DFT results

- Ta₂AgNaN₄ [C2], chemically ordered, C2: optPBE-vdW (remark: doubtful: it includes the strain energy of another functional's geometry) ΔH_f -0.77 eV atom⁻¹
- SnAlV₄ [I422]: r2SCAN ΔH_f 0.17 eV atom⁻¹
- SnPtBa [P2₁3]: PET-MAD-S 1.6 (machine-learned potential) ΔH_f -0.96 eV atom⁻¹
- NbWSeTe₃ [P3m1]: SCAN+rVV10 ΔH_f -0.31 eV atom⁻¹
- NbTa₂Ge₂ [P4/mbm]: r2SCAN+SOC ΔH_f -0.36 eV atom⁻¹
- Pd₂NdGe₂ [I4/mmm]: PET-OMat-S (machine-learned potential) ΔH_f -0.83 eV atom⁻¹
- Cu₃NO₄ [P3̄m1]: rev-vdW-DF2 ΔH_f -0.16 eV atom⁻¹
- MgCd2HgS4 [I-42m]: MACE-MPA-0 (machine-learned potential) ΔH_f -0.71 eV atom⁻¹
- NiGeTe₂ [P4/nmm]: rev-vdW-DF2 ΔH_f 0.06 eV atom⁻¹
- CoVSi [R3̄m]: r2SCAN ΔH_f -0.16 eV atom⁻¹
- Sn₂Ag₂Ca [I4/mmm]: PET-OMat-S (machine-learned potential) ΔH_f -0.29 eV atom⁻¹
- Ag₄Pd₃Sr₂ [Fmmm]: MS-B86bl (remark: doubtful: it includes the strain energy of another functional's geometry) ΔH_f -0.33 eV atom⁻¹